Computed values

Calculations on Si: silicon with 1 Al, 1 Si and 1 H added, in charge state +2, structure fb1b72 with PBEsol yield an energy referenced to the starting point of 0.00 eV.
Calculations on Na7O2Br3 [I4/mmm] with DFT-HSE06 yield a calculated E$_g$ of 3.42 eV.